First-principles data

According to LAK, bismuth substituting for phosphorus in wurtzite-derived Mg$_{2}$PN$_{3}$ (1 out of 8) (remark: doubtful: it includes the strain energy of another functional's geometry) has a ΔE$_{sub}$ of 7.5 eV.
According to LDA, In substituting for Sn (site 3 of 3) in TiSn3S6Se2 (P3m1) (1 in 12) (remark: doubtful: the moment doesn't fit the electron count, so bands are partly filled on this k-mesh) has a cell spin magnetic moment of 0.560 μ_B and a highest spin moment of any atom of 0.091 μ_B.
According to PBEsol, Pt$_{2}$RuZr$_{6}$Si$_{6}$ (#71) has a near-Fermi-level density of states (DOS, window half-width ≈ 0.4 eV) of 0.584 states/eV per atom and a mixing energy relative to Zr$_{2}$RuSi$_{2}$ and Zr$_{2}$PtSi$_{2}$ in the Immm structure of 3.407 meV per atom.
At the vdW-DF2 level, arsenic substituting for tin in SnGaBaH (#156) (1 out of 9) (remark: doubtful: it includes the strain energy of another functional's geometry) shows a ΔE$_{sub}$ of -0.4 eV.
At the HSE06 level, zinc substituting for gallium in GaPtRh$_{2}$Sc$_{4}$ (#166) (1 out of 4) shows a near-Fermi-level density of states (DOS, window half-width ≈ 0.4 eV) of 0.381 states/eV per atom.
At the PBEsol level, the (001) surface of RbSb (P212121) (6.4 Å film) shows a surface energy per unit area of 0.2 J/m^2.
At the HSE06 level, the (11$\bar{2}$0) surface plane of Ni$_{4}$LaCaGe$_{2}$ (#187) (4.1 Å thick) shows a work function Φ of 3.5 eV.
According to PBEsol, FeAl2 (P4/mmm) has a near-Fermi-level density of states (DOS, window half-width ≈ 0.4 eV) of 0.606 states/eV per atom, a spin polarisation in the vicinity of the Fermi level of -35.63 % and a highest spin moment of any atom of 0.866 μ_B.
According to PBEsol, Al$_{3}$FeSc$_{12}$ (#123) has a near-Fermi-level density of states (DOS, window half-width ≈ 0.4 eV) of 1.305 states/eV per atom, a spin polarisation in the vicinity of the Fermi level of -3.65 % and a highest spin moment of any atom of 2.327 μ_B.
At the LDA level, germanium substituting for aluminum (site 3 of 5) in ordered In$_{0.5}$Al$_{2.5}$N$_{2}$P (#8) (1 out of 15) shows a near-Fermi-level density of states (DOS, window half-width ≈ 0.4 eV) of 0.058 states/eV per atom.
At the LDA level, a neutral missing nickel atom in NiTa$_{3}$ (#223) (supercell of 32 atoms) shows a near-Fermi-level density of states (DOS, window half-width ≈ 0.4 eV) of 1.017 states/eV per atom.
According to PET-OMat-S+D3(BJ) (machine-learned potential), Sn$_{2}$GeS$_{2}$Se$_{4}$ (#12) has a minimum optical phonon frequency ω$_{min}$ at the Γ point (imaginary modes negative) of 46.12 1/cm.